amorphous indium gallium oxide with an atomic In:Ga ratio of 1:5, O atom (bonded to 3 Ga; 3.86 Å from the defect) at interstitial H (charge +1; as a hydroxyl; nearest metals Ga at 2.5 Å, In at 2.6 Å, Ga at 2.6 Å, Ga at 2.7 Å and In at 2.8 Å) / r2SCAN meta-GGA (remark: such values missed their lab check; a learned potential made the glass) / quadrupole coupling C_Q of ¹⁷O 6.06 MHz / field-gradient asymmetry η 0.40
amorphous indium gallium oxide with an atomic In:Ga ratio of 2:1, O atom (bonded to 3 In and 1 Ga at 1.96 to 2.32 Å), defect-free, quenched sample 7 / r2SCAN with semicore states (remark: such values missed their lab check; a learned potential made the glass) / quadrupole coupling C_Q of ¹⁷O -2.78 MHz
amorphous indium gallium oxide with an atomic In:Ga ratio of 1:2, O atom (bonded to 1 In and 3 Ga; 2.74 Å from the defect) at an O vacancy holding one H (charge +1; as H on metal; the missing O was bonded to 2 In and 1 Ga; nearest metals Ga at 1.9 Å, In at 2.7 Å, Ga at 3.0 Å, Ga at 3.2 Å and In at 3.2 Å) / r2SCAN meta-GGA (remark: such values missed their lab check; a learned potential made the glass) / quadrupole coupling C_Q of ¹⁷O 2.50 MHz / field-gradient asymmetry η 0.69
amorphous indium zinc oxide with an atomic In:Zn ratio of 2:1, O atom (bonded to 3 In and 1 Zn; 3.20 Å from the defect) at an O vacancy (charge 0; the missing O was bonded to 3 In; nearest metals In at 1.7 Å, In at 2.3 Å, In at 2.5 Å, In at 3.0 Å and In at 3.2 Å) / LAK on r2SCAN geometries (remark: such values missed their lab check; a learned potential made the glass; the structure isn't a minimum in HSE06) / quadrupole coupling C_Q of ¹⁷O -2.03 MHz
amorphous oxide with a metal composition of In:Ga:Zn = 2:3:1, O atom (bonded to 1 In and 2 Ga at 1.84 to 2.09 Å), defect-free, quenched sample 8 / LAK on r2SCAN geometries (remark: such values missed their lab check; a learned potential made the glass) / quadrupole coupling C_Q of ¹⁷O 5.03 MHz
amorphous InGaZnO4 of low density (4.75 g/cm³), O atom (bonded to 1 In, 1 Ga and 2 Zn; 3.07 Å from the defect) at an O vacancy holding one H (charge -1; as H on metal; the missing O was bonded to 3 In; nearest metals In at 1.7 Å, In at 1.7 Å, In at 2.2 Å, Zn at 3.1 Å and Zn at 3.3 Å) / LAK on r2SCAN geometries (remark: such values missed their lab check; a learned potential made the glass; it may ionize in a larger cell; metals trap two of the electrons, and in HSE06 such forms are almost never as stable as charge +1; the sign means little, as η is near 1) / quadrupole coupling C_Q of ¹⁷O 3.22 MHz
amorphous In-Zn oxide (In:Zn = 1:2), O atom (bonded to 1 In and 3 Zn; 2.78 Å from the defect) at an O vacancy holding two H (charge +2; as one H on metal and a hydroxyl; the missing O was bonded to 2 In and 2 Zn; nearest metals In at 2.1 Å, Zn at 2.1 Å, Zn at 2.4 Å, In at 2.8 Å and Zn at 3.0 Å) / r2SCAN meta-GGA (remark: such values missed their lab check; a learned potential made the glass) / quadrupole coupling C_Q of ¹⁷O -1.32 MHz / field-gradient asymmetry η 0.40
amorphous Ga-Zn oxide (Ga:Zn = 1:1), O atom (bonded to 1 Ga and 3 Zn; 2.73 Å from the defect) at interstitial H (charge -1; as H on metal; nearest metals Zn at 1.7 Å, Zn at 1.7 Å, Ga at 3.1 Å, Ga at 3.2 Å and Ga at 3.4 Å) / HSE06 on r2SCAN geometries (remark: such values missed their lab check; a learned potential made the glass; usually not the lowest form at this charge; the sign means little, as η is near 1) / quadrupole coupling C_Q of ¹⁷O -2.13 MHz
amorphous indium gallium oxide with an atomic In:Ga ratio of 3:1, O atom (bonded to 3 In; 2.56 Å from the defect) at interstitial H (charge -1; as H on metal; nearest metals In at 1.8 Å, In at 1.9 Å, In at 3.0 Å, In at 3.1 Å and In at 3.1 Å) / LAK on r2SCAN geometries (remark: such values missed their lab check; a learned potential made the glass; usually not the lowest form at this charge) / quadrupole coupling C_Q of ¹⁷O 2.53 MHz
amorphous oxide with a metal composition of In:Ga:Zn = 2:1:2, O atom (bonded to 2 In and 1 Ga; 3.26 Å from the defect) at an O vacancy holding one H (charge +1; as H on metal; the missing O was bonded to 3 In and 1 Zn; nearest metals In at 1.8 Å, Zn at 2.0 Å, In at 2.2 Å, Ga at 3.5 Å and Zn at 3.7 Å) / LAK on r2SCAN geometries (remark: such values missed their lab check; a learned potential made the glass; includes a lasting rearrangement of the glass) / quadrupole coupling C_Q of ¹⁷O 5.14 MHz
amorphous oxide with a metal composition of In:Ga:Zn = 5:1:6, O atom (bonded to 2 In, 1 Ga and 1 Zn; to 1 In, 1 Ga and 1 Zn without the defect; 3.62 Å from the defect) at interstitial H (charge -1; as a hydroxyl; nearest metals In at 2.6 Å, In at 2.6 Å, In at 2.6 Å, Ga at 2.7 Å and Zn at 2.9 Å) / LAK on r2SCAN geometries (remark: such values missed their lab check; a learned potential made the glass; it may ionize in a larger cell; metals trap two of the electrons, and in HSE06 such forms are almost never as stable as charge +1; includes a lasting rearrangement of the glass) / quadrupole coupling C_Q of ¹⁷O 1.39 MHz
amorphous oxide with a metal composition of In:Ga:Zn = 3:1:1, O atom (bonded to 4 In; 3.57 Å from the defect) at an O vacancy with one H 2.8 Å away (charge -1; as H on metal; the missing O was bonded to 3 In and 1 Ga; the metals nearest to the vacant site are Ga at 1.4 Å, In at 2.0 Å, In at 2.5 Å, In at 3.6 Å and Ga at 3.9 Å) / HSE06 on r2SCAN geometries (remark: such values missed their lab check; a learned potential made the glass; metals trap two of the electrons, and in HSE06 such forms are almost never as stable as charge +1) / quadrupole coupling C_Q of ¹⁷O -2.16 MHz